Computed values

With HSE06, we obtain for Sc2LiAgSe4 in Ima2 an excess enthalpy over a mechanical mixture of P-421m ScAgSe2 and P-421m ScLiSe2 of 0.004 meV/atom.